1. Nb2Sn3Te10 [C2/m, No. 12]: r2SCAN+D3(BJ) density 6.571 g/cm³, mean distance to the nearest neighbour 2.844 Å, lattice constant a 37.11 Å, lattice constant b 3.829 Å, lattice constant c 6.471 Å, β of the conventional cell 92.44 °